| Formula | Functional | Remark | ΔE_v (GaN relative to Ba₀.₈Nb₀.₂O₁.₃) [eV] |
|---|---|---|---|
| a-Ba₀.₈Nb₀.₂O₁.₃/GaN | r2SCAN with hybrid band edges | a learned potential made the glass | -0.072 |